Task: estimate the Boltzmann equation in r2SCAN+rVV10 result for AgGeAs (space group C2).
Answer: share of the lattice thermal conductivity that is tunnelling between modes at 300 K by the Boltzmann equation in r2SCAN 1.14 % and mean width of the phonons, as a share of their frequency, at 300 K by the Boltzmann equation in r2SCAN 0.88 %